Computed values

We ran GLLB-SC on Ca$_{2}$F$_{2}$O (space group Cmmm) (remark: doubtful) and found that its hole effective mass m$_{h}$* harmonically averaged over directions is 3.454 mₑ.

When CsF$_{6}$SnTl (space group P3m1) is calculated with PBE (remark: doubtful), the hole effective mass m$_{h}$* harmonically averaged over directions is 3.175 mₑ.

When AlAs$_{4}$Ga$_{4}$Sb (space group I$\bar{4}$m2) is calculated with r2SCAN+D3(BJ), the hole effective mass m$_{h}$* harmonically averaged over directions is 0.143 mₑ.

When Sn3GeO4 (space group P21) is calculated with r2SCAN (remark: doubtful), the hole effective mass m$_{h}$* harmonically averaged over directions is 1.129 mₑ.

When perovskite rubidium manganese trifluoride (space group Pm$\bar{3}$m) ((001) in-plane biaxial strain of -3%) is calculated with PBEsol (remark: doubtful), the hole effective mass m$_{h}$* harmonically averaged over directions is 2.494 mₑ and the energy relative to the unstrained structure is 13.25 meV atom⁻¹.

When BN$_{2}$Sc (space group P3m1) is calculated with PBEsol, the hole effective mass m$_{h}$* harmonically averaged over directions is 0.974 mₑ.

When Hf$_{2}$O$_{6}$Sn (space group P$\bar{3}$m1) is calculated with PBE, the hole effective mass m$_{h}$* harmonically averaged over directions is 0.977 mₑ.

We ran LDA on ordered Cd$_{0.25}$Zn$_{0.75}$Se (space group P$\bar{4}$3m) (same cell size and shape as CdZn$_{3}$S$_{4}$) and found that its hole effective mass m$_{h}$* harmonically averaged over directions is 0.237 mₑ.

We ran LDA on Ga$_{2}$S$_{2}$Te (space group I4$_{1}$md) ((001) in-plane biaxial strain of +0.8%) (remark: doubtful) and found that its hole effective mass m$_{h}$* harmonically averaged over directions is 1.660 mₑ.

We ran PBEsol on Al$_{2}$GaInO$_{6}$ (space group R3) (remark: doubtful) and found that its hole effective mass m$_{h}$* harmonically averaged over directions is 1.924 mₑ.

We ran PBEsol on HfZrGe2O8 (space group I-4) (remark: doubtful) and found that its hole effective mass m$_{h}$* harmonically averaged over directions is 1.443 mₑ.

When sinoite (disilicon dinitride oxide) is calculated with PBE+D3(BJ) (remark: doubtful), the hole effective mass m$_{h}$* harmonically averaged over directions is 3.148 mₑ.

When Li$_{2}$O$_{6}$WZr (space group R3) ((0001) in-plane biaxial strain of -1.5%) is calculated with PBEsol (remark: doubtful), the hole effective mass m$_{h}$* harmonically averaged over directions is 2.054 mₑ.

When KLaO$_{6}$Ti$_{2}$ (space group Amm2) (applied [001]–[100] shear of +2.4%) is calculated with PBEsol (remark: doubtful), the hole effective mass m$_{h}$* harmonically averaged over directions is 1.264 mₑ.

When CaCd$_{2}$Cl$_{8}$Mg (space group P2/m) (applied [010]–[100] shear of +1.12%) is calculated with PBEsol+D3(BJ) (remark: doubtful), the hole effective mass m$_{h}$* harmonically averaged over directions is 1.557 mₑ.

We ran r2SCAN on Ga4Al2P5As (space group Pmm2) (-1.5% uniaxial strain along [010]) and found that its hole effective mass m$_{h}$* harmonically averaged over directions is 0.260 mₑ.

When GeMgO$_{2}$ (space group Pmn2$_{1}$) is calculated with PBEsol, the hole effective mass m$_{h}$* harmonically averaged over directions is 1.110 mₑ.

When ordered AlP$_{0.5}$As$_{0.5}$ (space group R3m) (-1.5% axial strain in the [0001] direction) is calculated with PBE+D3(BJ), the hole effective mass m$_{h}$* harmonically averaged over directions is 0.281 mₑ.

When rhombohedral BiAlO3 (space group R3c) (-1.5% biaxial strain in the (0001) plane) is calculated with r2SCAN+D4, the hole effective mass m$_{h}$* harmonically averaged over directions is 1.668 mₑ, the energy relative to the unstrained structure is 7.319 meV atom⁻¹ and the mean biaxial stress (tension positive) is -6.942 GPa.

When silver aluminium sulfide (space group P3m1) (+2% axial strain in the [1$\bar{1}$00] direction) is calculated with r2SCAN (remark: doubtful), the hole effective mass m$_{h}$* harmonically averaged over directions is 0.805 mₑ.

When yttrium orthoaluminate (space group Imma) is calculated with AM05, the hole effective mass m$_{h}$* harmonically averaged over directions is 0.990 mₑ.

We ran PBEsol on Sr2HfTiO6 (space group P4/mmm) (-0.5% biaxial strain in the (100) plane) (remark: doubtful) and found that its hole effective mass m$_{h}$* harmonically averaged over directions is 1.194 mₑ.

When a sheet of NaSbBr4 (on the lattice of AgSbBr4) is calculated with PBEsol (remark: doubtful), the hole effective mass m$_{h}$* harmonically averaged over directions is 1.981 mₑ.

We ran PBE on BaHf$_{2}$O$_{6}$Sr (space group P4/mmm) (remark: doubtful) and found that its hole effective mass m$_{h}$* harmonically averaged over directions is 1.162 mₑ.

When ordered Cd$_{0.2}$Zn$_{0.8}$S (space group I$\bar{4}$m2) ((110) in-plane biaxial strain of +3%) is calculated with PBE, the hole effective mass m$_{h}$* harmonically averaged over directions is 0.347 mₑ, the energy relative to the unstrained structure is 8.545 meV atom⁻¹ and the mean biaxial stress (tension positive) is 2.181 GPa.

We ran r2SCAN on γ-HMnO2 (space group P21/c) (at 16 GPa) (remark: doubtful) and found that its hole effective mass m$_{h}$* harmonically averaged over directions is 1.792 mₑ.

When AlGaIn2N4 (space group Pm) (uniaxially strained by +2% along [010], zero transverse strain) is calculated with GLLB-SC, the hole effective mass m$_{h}$* harmonically averaged over directions is 0.410 mₑ.

When aluminum oxide (space group R3m) ((0001) in-plane biaxial strain of -3%) is calculated with PBE, the hole effective mass m$_{h}$* harmonically averaged over directions is 0.795 mₑ, the energy relative to the unstrained structure is 31.12 meV atom⁻¹ and the mean biaxial stress (tension positive) is -18.81 GPa.

We ran SCAN on Zn2Ge2AsP3 (space group C2) (at 3 GPa) and found that its hole effective mass m$_{h}$* harmonically averaged over directions is 0.212 mₑ.

When cubic Ba$_{2}$BiO$_{6}$Ta (+1.5% axial strain in the [001] direction) is calculated with PBEsol, the hole effective mass m$_{h}$* harmonically averaged over directions is 0.361 mₑ.

We ran GLLB-SC on GaInN$_{4}$ScY (space group P2/m) (-1.6% axial strain in the [100] direction) (remark: doubtful) and found that its hole effective mass m$_{h}$* harmonically averaged over directions is 0.576 mₑ.

We ran PBE on K$_{3}$NbO$_{9}$Ta$_{2}$ (space group P4/mmm) (applied [100]–[001] shear of +4.5%) (remark: doubtful) and found that its hole effective mass m$_{h}$* harmonically averaged over directions is 1.540 mₑ.